According to HISS, neutral V(Si) in tetragonal YRuSi (P4/nmm, #129) (calculated in a cell of 24 atoms) has an electronic density of states near the Fermi level (within about 0.4 eV) of 0.516 states/eV per atom.